Q: What does HSE06 on r²SCAN+rVV10 geometries give for GaN:Zn (rock salt, 18.8 cation% Zn, 6.25% of N sites vacant for charge compensation) (fully relaxed, single Ga39Zn9N45 SQS) (remark: this method missed its lab check)?
A: The computed band gap Eg (counting any defect levels) is 2.03 eV.

Q: What does HSE06 on r²SCAN+rVV10 geometries give for P21/c HfO2 co-doped with 3.12% Al and 3.12% Gd on the cation sublattice, charge-compensated by vacancies on 1.56% of O sites (fully relaxed, single Hf30AlGdO63 SQS) (remark: not checked against measurements; 4f levels left out)?
A: The computed band gap Eg (counting any defect levels) is 5.59 eV.

Task: estimate the HSE06 on r²SCAN+rVV10 geometries result for the polar Pca2₁ phase of Hf0.5Zr0.5O2 with 12.5 cat.% Gd and 12.5 cat.% Ta (unstressed, a single quasi-random Hf12Zr12Gd4Ta4O64 supercell, uniform P reversal in which polar and spacer layers trade places) (remark: another path to the same state is lower; 4f levels left out).
Answer: computed band gap Eg (at the transition state) 5.71 eV

Q: What does HSE06 on r²SCAN+rVV10 geometries give for rutile TiO2 with 2 Y for Ti and 1 O vacancy in 8 formula units (lowest arrangement found, (001) film at 0% biaxial strain, space group Imm2) (remark: not checked against measurements)?
A: The computed band gap Eg is 4.18 eV.